First-principles data

Calculations on the K2PdSe2 (010) surface (No. 71) (terminated by Se over K2Pd, from the bulk band edges) with r2SCAN+rVV10 yield an ionization energy of 5.31 eV.

Calculations on Li_Cd in Mg2CdZn2Te5 (No. 119) with DD-RSH-CAM (remark: further charges may be stable) yield a transition level above valence band (+1/-1) of 0.36 eV and a transition level below conduction band (+1/-1) of 2.52 eV.